We ran ωB97X-D3(BJ) on gaseous HfCp2Br⁺ (singlet, cation of: bromobis(cyclopentadienyl)hafnium) and found that its zero-point energy is 4.680 eV.

We ran PBEsol ΔSCF on r2SCAN+rVV10 geometries on a Zn atom (bonded to 2 Cl, and to 2 O of the surface) of intact adsorbed ZnCl2 on am-InGaZnO4 with a surface OH concentration of 6.9 per nm² (coverage 0.86 per nm²) (remark: its lab check passed, but had no case like this; one small patch, and a learned potential made the glass; the surface is metastable, as it has a lower form; its calibration, in a metal, may not carry over; a bond of the surface opens) and found that its core-level Zn 2p3/2 binding energy (from the vacuum level of the adsorbate-free surface, calibrated to one measured line) is 1026.88 eV.

We ran r2SCAN+rVV10 on rescaled r2SCAN geometries on an interstitial C atom in PtAl2 (Fm-3m, #225) (under 1 bar each of CH4 and H2, if no compound forms) (remark: not checked against measurements; a lower, broken-up form of the interstitial isn't counted) and found that its log10 of the solubility in C atoms per host atom (100 °C) is -43.1, its log10 of the solubility in C atoms per host atom (400 °C) is -21.4 and its log10 of the solubility in C atoms per host atom (800 °C) is -11.1.

When layered hexagonal (held flat) AlN with Ca on 4.17% of the cation sites and V on 2.08% of the cation sites (stress-free, one quasi-random Al45Ca2VN48 cell) is calculated with DFT (LDA) (remark: not checked against measurements), the energy relative to the wurtzite phase is 159.0 meV per formula unit.

When an O atom (bonded to 2 In, 1 Ga and 1 Zn at 1.88 to 2.16 Å) in amorphous multicomponent oxide with In, Ga and Zn cations in a mole ratio of 3:1:2 (defect-free, quenched sample 2) is calculated with LAK on r2SCAN geometries (remark: such values missed their lab check; a learned potential made the glass), the quadrupole coupling C_Q of ¹⁷O is 2.81 MHz.

When the reaction Si-CH3 + H2 → Si-H + CH4 of one molecule with one Si-CH3 bond in organosilicate glass (SiCOH) with one methyl group to each Si (modelled as Si22C22O33H66) (lowest found in a search over such bonds) is calculated with r2SCAN on r2SCAN+rVV10 geometries (remark: barely checked against measurements; the glass is a bond-switching model; probably about 0.2 eV too low, to judge by coupled cluster on molecules), the transition-state energy (relative to the free gas and the empty glass) is 2.86 eV.

When the gas-phase DI channel e⁻ + InFI2 → 2e⁻ + InI2⁺ + F is calculated with PBE0-D3(BJ)//ωB97X-D3(BJ) (remark: not checked against measurements), the thermochemical threshold energy at 0 K is 11.68 eV.

We ran ωB97M-V//PBE0-D3(BJ) on the gas-phase reaction Ru3F15 → 3 RuF5 (remark: not checked against measurements; spin-contaminated; a ground state's spin is unsure) and found that its dissociation enthalpy at 298 K is 327.4 kJ/mol.

We ran r2SCAN+rVV10 on a Cl atom (bonded to Ru of the surface; one of 3 alike) of reacted SnCl4 (split into Cl3Sn (on O and Ru) and Cl (on Ru)) on Ru(0001)-(2×2) with 0.25 ML of O in hcp sites (coverage 0.99 per nm²) (remark: other products may be lower) and found that its bond length Cl-Ru (to the surface) is 2.46 Å and its height above the adsorbate-free surface's top heavy atom is 1.3 Å.

We ran hybrid DFT (HSE06) on a Pt substitutional in diamond cubic Si and found that its distance from the Pt atom to its nearest neighbour, Si (charge +1) is 2.37 Å, its displacement of the Pt atom from the lattice site (charge +1) is 0.07 Å, its distance from the Pt atom to its nearest neighbour, Si (charge 0) is 2.32 Å, its displacement of the Pt atom from the lattice site (charge 0) is 0.22 Å, its distance from the Pt atom to its nearest neighbour, Si (charge -1) is 2.32 Å and its displacement of the Pt atom from the lattice site (charge -1) is 0.20 Å.

When the ligand-exchange pathway from TiF4 + AlI3 to TiF3I + AlFI2 in the gas phase is calculated with ωB97X-D3(BJ), the reaction entropy at 298 K and 1 bar is 24.8 J/(mol K) and the zero-point contribution to the reaction enthalpy is 0.2 kJ/mol.

When an O atom (bonded to 2 In and 1 Zn; to 3 In and 1 Zn without the defect; 3.85 Å from the defect) at an O vacancy holding two H (charge 0; as two H on metals; the missing O was bonded to 4 In and 1 Zn; nearest metals Zn at 1.7 Å, In at 2.4 Å, In at 2.6 Å, In at 2.7 Å and In at 2.7 Å) in non-crystalline In-Zn oxide of metal composition In:Zn = 5:1 is calculated with DFT (r2SCAN) (remark: not checked against measurements; a learned potential made the glass; with the core hole its sign may differ), the initial-state O 1s binding-energy shift (relative to its element's mean in the defect-free film) is -1.01 eV and the initial-state O 1s binding-energy shift (relative to the same atom without the defect) is -0.14 eV.

We ran RPBE//rev-vdW-DF2 on SiH3 adsorbed on the PF3-precovered Si-terminated CoSi2(111) surface (1.8 PF3/nm²) (1.12 nm² cell) (remark: the same calculation in rev-vdW-DF2 missed its lab check on clean surfaces) and found that its formation energy (against SiH4(g) and H2(g)) is -0.38 eV and its change in adsorption energy from the clean surface (positive if weaker) is 0.08 eV.

When the reaction ethanedithiol → HS* + C2H4* + HS* (in which further bonds part too; ethanedithiol = 1,2-ethanedithiol) on clean copper (111) surface (0.88 nm² cell) is calculated with rev-vdW-DF2//r2SCAN+rVV10 (remark: not checked against measurements; other bonds change too), the reaction energy (from the separated reactants to the adsorbed products) is -1.87 eV.

When the gas-phase reaction Rh(acac)(cod) → Rh(cyclo[CH2CH2CHCHCH2CHCHCH])(acac) + H (acac: acetylacetonate, cod: 1,5-cyclooctadiene) is calculated with a collision-limit estimate on PBE0-D3(BJ) with Lindemann falloff (remark: not checked against measurements), the log10 of an upper bound on the rate constant in s⁻¹ (300 °C, in 100 Pa of N2) is -15.0.

When an isolated slab with 8 metal-atom layers built from bulk ferroelectric Pca21 HfO2 in the (011) orientation (polar axis c, with 1 × (O²⁻ added on the positive face and O²⁻ taken off on the negative face) per 37 Å² cell) is calculated with r2SCAN+rVV10 (remark: not checked against measurements; it may have no barrier to the lower form; only metastable), the vacuum level at the polarization's positive face minus that at its negative face is 1.67 eV.

We ran DFT (r2SCAN) on Cu impurity at the Ru(0001)/Ti(0001) CSL interface (one solute atom per 1.01 nm², matched at 16:13 surface cells, rotated by 13.9°, Ti strained by 2.2% and 2.2%) (remark: not checked against measurements; an idealized interface, with no sites tried inside the Ti; the conductor would break within itself first) and found that its free-surface segregation energy from a substitutional site in bulk Ru (negative if bound) (solute on the Ru fracture surface) is -0.90 eV.

When As-site-doped InAs (F-43m) with 5.6×10²⁰ Se atoms per cm³ (3.12% of that sublattice) (periodic array of neutral dopants, at the undoped r2SCAN+rVV10 lattice, no spin-orbit coupling) is calculated with LAK on r2SCAN geometries (remark: not checked against measurements; the sampled k-points may miss some valleys), the Fermi level above the conduction band edge is 1.190 eV.

We ran transition-state theory on r2SCAN+rVV10 on the reaction Ru(tmm)(CO)3 → Ru(tmm)(CO)2* + CO (Ru(tmm)(CO)3 = tricarbonyl(trimethylenemethane)ruthenium) at a full inhibitor layer of acetic acid (bound by AcOH + OH* → C2H3O2* + H2O; 3.4 per nm²) on amorphous WO3 slab with a surface OH density of 4.1 per nm², modeling the native oxide on tungsten (1.46 nm² cell, gas at 10 Pa) (remark: not checked against measurements; one patch of a glass that a learned potential made; with estimated vibrations) and found that its Arrhenius activation energy of desorption of the gaseous product (250 °C) is 0.33 eV, its log10 of the prefactor of desorption of the gaseous product in s⁻¹ (250 °C) is 14.1 and its log10 of the rate constant of desorption of the gaseous product in s⁻¹ (250 °C) is 10.9.

When the reaction CH3CHCH2* → CH3CHCH* + H* on N-terminated ε-TaN(10-11) is calculated with harmonic transition-state theory on optB88-vdW//rev-vdW-DF2 (remark: the same calculation in rev-vdW-DF2 missed its lab check on barriers), the log10 of the forward rate constant in s⁻¹ (200 °C) is 6.7, the log10 of the forward rate constant in s⁻¹ (300 °C) is 7.9, the log10 of the forward rate constant in s⁻¹ (400 °C) is 8.8, the log10 of the backward rate constant in s⁻¹ (300 °C, per site at unit coverages) is 2.8 and the log10 of the reaction probability per collision from the gas (300 °C) is 0.0.

We ran DFT (r2SCAN) on an O atom (neighbours Ga at 1.82 Å (which has 3 O), Ga at 1.90 Å (4 O), Ga at 1.96 Å (5 O); 2.89 Å from the defect) at an O vacancy (charge +1; the missing O was bonded to 2 Ga and 1 Zn; nearest metals Ga at 1.9 Å, Zn at 2.0 Å, Ga at 2.2 Å, Ga at 3.2 Å and Ga at 3.5 Å) in non-crystalline Ga-Zn oxide of metal composition Ga:Zn = 2:1 (remark: a learned potential made the glass; this form is never the stable one in HSE06) and found that its net s spin on the atom (in its PAW sphere) is 0.008 electrons and its net p spin on the atom (in its PAW sphere) is 0.073 electrons.

When gaseous CuCp(C2H4) is calculated with PBE0-D3(BJ), the shortest Cu-C distance (centre to ligand) is 1.980 Å, the longest Cu-C distance (centre to ligand) is 2.196 Å, the intrinsic atomic orbital charge on the central Cu is 0.97 e and the Bader charge on the central Cu is 0.57 e.

We ran hybrid DFT (HSE06) on Pb replacing Zr in monoclinic ZrO2 (P21/c, #14) (in its lowest form at each charge) (remark: not checked against measurements) and found that its lowest principal value of the elastic dipole (positive if it expands the crystal) (charge 0) is 3.7 eV, its middle principal value of the elastic dipole (positive if it expands the crystal) (charge 0) is 5.2 eV and its highest principal value of the elastic dipole (positive if it expands the crystal) (charge 0) is 6.8 eV.

When 2% biaxially tensile-strained free-standing ML 2H-WSe2 containing one Ta_W defect is calculated with hybrid DFT (HSE06) (remark: such values missed their lab check), the transition level above valence band (0/-1) is 0.55 eV, the transition level below conduction band (0/-1) is 1.24 eV and the transition level relative to the vacuum level (0/-1) is -5.01 eV.